{"compound": "ScIn5N6", "space_group": "P-4m2", "method": "DFT (r2SCAN)", "remark": "without LO-TO splitting", "ω_max(Γ) [cm^-1]": 629}
{"compound": "Cs2Mg2PAs", "space_group": "P4mm", "method": "DFT (PBEsol)", "remark": "without LO-TO splitting", "ω_max(Γ) [cm^-1]": 308}
{"compound": "LaLiSTe", "space_group": "R-3m", "method": "DFT (PBEsol)", "remark": "without LO-TO splitting", "ω_max(Γ) [cm^-1]": 307}
{"compound": "Gd3YO", "space_group": "Pm-3m", "system": "at 0.5 GPa", "method": "PET-OMat-S (machine-learned potential)", "remark": "without LO-TO splitting", "ω_max(Γ) [cm^-1]": 266}
{"compound": "FeCo2PdN", "space_group": "P4/mmm", "method": "DFT (r2SCAN)", "remark": "without LO-TO splitting", "ω_max(Γ) [cm^-1]": 661}
{"compound": "NiGe", "space_group": "P63/mmc", "method": "hybrid DFT (HSE06)", "remark": "without LO-TO splitting", "ω_max(Γ) [cm^-1]": 322}
{"compound": "TiMo2N", "space_group": "P4/nmm", "method": "PET-OMAD-S (machine-learned potential)", "remark": "without LO-TO splitting", "ω_max(Γ) [cm^-1]": 649}
{"compound": "SrMgTaPt2", "space_group": "I-4m2", "method": "DFT (PBEsol)", "remark": "without LO-TO splitting", "ω_max(Γ) [cm^-1]": 306}
{"compound": "Zr3Ir2RhAl3", "space_group": "P-62m", "method": "PET-MAD-S 1.6 (machine-learned potential)", "remark": "without LO-TO splitting", "ω_max(Γ) [cm^-1]": 323}
{"compound": "Cu2HgSiS4", "space_group": "Pc", "system": "under +1.5% shear between [001] and [010]", "method": "DFT (r2SCAN)", "remark": "without LO-TO splitting", "ω_max(Γ) [cm^-1]": 512}
{"compound": "Zr5Co", "space_group": "P4/mmm", "method": "DFT (r2SCAN)", "remark": "without LO-TO splitting", "ω_max(Γ) [cm^-1]": 206}
{"compound": "NiCuTe", "space_group": "F-43m", "system": "at a pressure of 20 GPa", "method": "DFT (PBEsol)", "remark": "without LO-TO splitting", "ω_max(Γ) [cm^-1]": 288}